First-principles data

crystal & symmetry & system & method & remark & result & lab value \\
\hline
HfTiO$_4$ & P2$_1$ & +1% [100] uniaxial strain, lateral dimensions fixed & GGA-PBEsol & doubtful & harmonic average of the effective mass of holes over crystal directions 2.623 m_e & - \\
Ba$_2$ZrTiO$_6$ & Amm2 & (001) in-plane biaxial strain of +3%, no out-of-plane cell relaxation & rev-vdW-DF2 & - & harmonic average of the effective mass of holes over crystal directions 1.320 m_e & - \\
GeSiO4 & I41md & +1% uniaxial strain along [110], other dimensions held & revPBE+D3(BJ) & - & harmonic average of the effective mass of holes over crystal directions 1.364 m_e & - \\
GaP & - & (001) in-plane biaxial strain of +2.4%, no out-of-plane cell relaxation & PBEsol+D3 & - & harmonic average of the effective mass of holes over crystal directions 0.160 m_e & unstrained GaP (F-43m): hole mass = 0.67 m_e (300 K) \\
MgCdS$_2$ & R$\bar{3}$m & ε_[11$\bar{2}$0] = -1.6%, uniaxial & PBE+D4 & - & harmonic average of the effective mass of holes over crystal directions 0.728 m_e; energy difference ΔE with respect to the unstrained lattice 1.683 meV atom⁻¹; uniaxial stress (+ tensile, − compressive) -1.874 GPa & - \\
GeSi$_2$O$_6$ & C2 & (001) biaxial strain, ε = +2% & GGA-PBEsol & doubtful & harmonic average of the effective mass of holes over crystal directions 3.304 m_e & - \\
In$_7$GaP$_6$As$_2$ & Pm & - & RPBE & - & harmonic average of the effective mass of holes over crystal directions 0.140 m_e & - \\
Cs$_2$Pt$_3$S$_2$Se$_2$ & Fmm2 & (001) biaxial strain, ε = +1% & GGA-PBEsol & - & harmonic average of the effective mass of holes over crystal directions 0.956 m_e; energy difference ΔE with respect to the unstrained lattice 1.359 meV atom⁻¹; avg. in-plane stress (+ = tension) 0.812 GPa & - \\
CdSbScS$_4$ & I$\bar{4}$ & - & GGA-PBE & - & harmonic average of the effective mass of holes over crystal directions 0.927 m_e & - \\
PtZrTiS6 & - & sheet & RPBE & - & harmonic average of the effective mass of holes over crystal directions 0.424 m_e & - \\
MgHg$_3$Zn$_2$S$_6$ & P3m1 & - & PW91 & - & harmonic average of the effective mass of holes over crystal directions 0.185 m_e & - \\
SrCaPt3O8 & R3m & -2.4% uniaxial strain along [11-20], other dimensions held & GGA-PBE & - & harmonic average of the effective mass of holes over crystal directions 2.713 m_e; energy difference ΔE with respect to the unstrained lattice 5.852 meV atom⁻¹; uniaxial stress (+ tensile, − compressive) -5.309 GPa & - \\
Ba$_2$CaTi$_3$O$_9$ & Amm2 & - & GGA-PBE & - & harmonic average of the effective mass of holes over crystal directions 1.336 m_e & - \\
Mg$_3$CdZn$_4$O$_8$ & Pm & [001]–[010] shear strain: +4.5% & GGA-PBE & - & harmonic average of the effective mass of holes over crystal directions 0.727 m_e; energy difference ΔE with respect to the unstrained lattice 3.133 meV atom⁻¹; τ 1.745 GPa & - \\
NaLaTi$_2$O$_6$ & Pmm2 & - & DFT-LDA & doubtful & harmonic average of the effective mass of holes over crystal directions 1.204 m_e & - \\
KBaI3 & Pnma & - & r²SCAN & - & harmonic average of the effective mass of holes over crystal directions 1.151 m_e; E − E(P4/mbm) -68.40 meV atom⁻¹ & - \\
Ge$_4$SSe$_3$ & Pm & (001) biaxial strain, ε = -1.6% & rev-vdW-DF2 & doubtful & harmonic average of the effective mass of holes over crystal directions 0.546 m_e & - \\
ZrSn$_3$Se$_8$ & P$\bar{3}$m1 & - & r²SCAN & - & harmonic average of the effective mass of holes over crystal directions 0.504 m_e & - \\
Hf$_2$ZrTiO$_8$ & P$\bar{4}$2m & +1.5% [100] uniaxial strain, lateral dimensions fixed & GGA-PBEsol & doubtful & harmonic average of the effective mass of holes over crystal directions 2.463 m_e & - \\
Ga$_3$AlN$_4$ & Pm & pressure: 5 GPa & GGA-PBEsol & doubtful & harmonic average of the effective mass of holes over crystal directions 0.594 m_e & - \\
Ti$_2$SiGeO$_8$ & Immm & - & GGA-PBEsol & - & harmonic average of the effective mass of holes over crystal directions 1.680 m_e & - \\
PbGe3S4 & Cm & - & r²SCAN & - & harmonic average of the effective mass of holes over crystal directions 0.327 m_e & - \\
NiHfO$_3$ & R3c & cell parameters taken from NiTiO$_3$ & mBJ & doubtful & harmonic average of the effective mass of holes over crystal directions 5.982 m_e & - \\
SnS & - & isolated sheet & GGA-PBEsol & - & harmonic average of the effective mass of holes over crystal directions 0.147 m_e & - \\